Computed values

[DFT (r2SCAN)] tetragonal Pt5GaAs (space group P4/mmm), (001) surface plane: adsorption energy of H by r2SCAN = -0.59 eV
[DFT (r2SCAN)] orthorhombic Ti12V2Mo2N15 (space group Immm), (001) surface plane, slab: large: adsorption energy of H by r2SCAN = -0.65 eV, adsorption energy of N by r2SCAN = -2.05 eV, adsorption energy of H less that of N by r2SCAN = 1.41 eV
[DFT (r2SCAN)] Th2Pt2In (space group P4/mbm), (201) surface: adsorption energy of H by r2SCAN = -0.55 eV, adsorption energy of CH3 by r2SCAN = 0.24 eV, adsorption energy of H less that of CH3 by r2SCAN = -0.79 eV
[DFT (r2SCAN)] tetragonal LaRuIrSi2 (space group I-4m2), (001) surface plane, slab: large: adsorption energy of H by r2SCAN = -0.35 eV, adsorption energy of CO by r2SCAN = -1.53 eV, adsorption energy of H less that of CO by r2SCAN = 1.19 eV
[DFT (r2SCAN)] tetragonal Ti2CN (space group I41/amd), (100) surface plane: adsorption energy of H by r2SCAN = 0.06 eV
[DFT (r2SCAN)] CoSn (space group P6/mmm), (0001) surface, slab: large: adsorption energy of H by r2SCAN = -1.00 eV, adsorption energy of S by r2SCAN = -1.98 eV, adsorption energy of H less that of S by r2SCAN = 0.98 eV
[DFT (r2SCAN)] trigonal HfTi2N3 (space group P-3m1), (10-12) surface plane, slab: large: adsorption energy of H by r2SCAN = -0.54 eV
[DFT (r2SCAN)] Nb4VBi2 (space group I4/mmm), (001) surface, slab: large: adsorption energy of H by r2SCAN = 0.49 eV
[DFT (r2SCAN)] triclinic Pd4AsS7 (space group P1), (001) surface plane, slab: large: adsorption energy of H by r2SCAN = -0.10 eV, adsorption energy of S by r2SCAN = 0.96 eV, adsorption energy of H less that of S by r2SCAN = -1.06 eV
[DFT (r2SCAN)] Ti3NbC4 (space group I4/mmm), (100) surface: adsorption energy of H by r2SCAN = -0.32 eV
[DFT (r2SCAN)] triclinic iridium(IV) sulfide (space group P-1), (010) surface plane, slab: large: adsorption energy of H by r2SCAN = -0.69 eV, adsorption energy of CO by r2SCAN = -1.92 eV, adsorption energy of H less that of CO by r2SCAN = 1.23 eV
[DFT (r2SCAN)] tetragonal LuScSb2 (space group I41/amd), slab: large: adsorption energy of H by r2SCAN = 0.85 eV, adsorption energy of CO by r2SCAN = -0.78 eV, adsorption energy of H less that of CO by r2SCAN = 1.63 eV
[DFT (r2SCAN)] hexagonal pentacopper silicide (space group P-62m): adsorption energy of H by r2SCAN = -0.50 eV
[DFT (r2SCAN)] Zr2MoCN (space group P4/nmm), (110) surface, slab: large: adsorption energy of H by r2SCAN = -1.18 eV
[DFT (r2SCAN)] Hf16NiAg8Te7 (space group P4mm), (001) surface, slab: large: adsorption energy of H by r2SCAN = -0.46 eV, adsorption energy of Cl by r2SCAN = -1.79 eV, adsorption energy of H less that of Cl by r2SCAN = 1.33 eV
[DFT (r2SCAN)] NiAs-type CuSn (space group P63/mmc), (11-20) surface, slab: large: adsorption energy of H by r2SCAN = -0.02 eV, adsorption energy of CO by r2SCAN = -0.75 eV, adsorption energy of H less that of CO by r2SCAN = 0.73 eV
[DFT (r2SCAN)] tetragonal NiCu2Zn (space group P4/mmm), (111) surface plane, slab: large: adsorption energy of H by r2SCAN = -0.72 eV, adsorption energy of CH3 by r2SCAN = 0.43 eV, adsorption energy of H less that of CH3 by r2SCAN = -1.15 eV
[DFT (r2SCAN)] fluorite-type cobalt disilicide (space group Fm-3m), (111) surface plane, slab: large: adsorption energy of H by r2SCAN = -0.62 eV, adsorption energy of N by r2SCAN = 0.32 eV, adsorption energy of H less that of N by r2SCAN = -0.93 eV
[DFT (r2SCAN)] orthorhombic Sc2Nb5Ga3Al20 (space group Amm2), (001) surface plane, slab: large: adsorption energy of H by r2SCAN = -0.32 eV, adsorption energy of N by r2SCAN = -1.39 eV, adsorption energy of H less that of N by r2SCAN = 1.08 eV
[DFT (r2SCAN)] LiMo3O2N2 (space group P21/m), (001) surface: adsorption energy of H by r2SCAN = -1.02 eV
[DFT (r2SCAN)] TiVCN (space group P4/nmm), (001) surface, slab: large: adsorption energy of H by r2SCAN = 0.34 eV
[DFT (r2SCAN)] orthorhombic Ti2Nb2W2HgBi (space group Cmcm), (010) surface plane, slab: large: adsorption energy of H by r2SCAN = 0.43 eV
[DFT (r2SCAN)] hexagonal niobium disilicide, slab: large (remark: −0.14 eV and −0.15 eV on other faces): adsorption energy of H by r2SCAN = -0.38 eV
[DFT (r2SCAN)] Cu5Sn4 (space group Imm2), (011) surface, slab: large: adsorption energy of H by r2SCAN = -0.15 eV, adsorption energy of CO by r2SCAN = -1.26 eV, adsorption energy of H less that of CO by r2SCAN = 1.11 eV
[DFT (r2SCAN)] rock-salt manganese mononitride, (100) surface plane, slab: large: adsorption energy of H by r2SCAN = -0.24 eV, adsorption energy of S by r2SCAN = 0.44 eV, adsorption energy of H less that of S by r2SCAN = -0.68 eV
[DFT (r2SCAN)] cubic NiSn2 (space group Fm-3m), (111) surface plane, slab: large: adsorption energy of H by r2SCAN = 0.04 eV, adsorption energy of CO by r2SCAN = -0.89 eV, adsorption energy of H less that of CO by r2SCAN = 0.93 eV
[DFT (r2SCAN)] Li7Ta11N16 (space group P2/m), (001) surface, slab: large: adsorption energy of H by r2SCAN = 0.14 eV
[DFT (r2SCAN)] Ru2AlGeSi (space group P4/mmm), (001) surface, slab: large: adsorption energy of H by r2SCAN = -0.46 eV
[DFT (r2SCAN)] trigonal YAl2Ge2 (space group P-3m1), (01-12) surface plane, slab: large: adsorption energy of H by r2SCAN = -0.45 eV, adsorption energy of N by r2SCAN = -0.74 eV, adsorption energy of H less that of N by r2SCAN = 0.29 eV
[DFT (r2SCAN)] orthorhombic Co2NiSn3 (space group Cmmm), (001) surface plane: adsorption energy of H by r2SCAN = -0.76 eV
[DFT (r2SCAN)] FeCoSi2 (space group P21), (100) surface: adsorption energy of H by r2SCAN = -0.34 eV
[DFT (r2SCAN)] rhombohedral CuZr8N8S5 (space group R3m), (0001) surface plane: adsorption energy of H by r2SCAN = -1.28 eV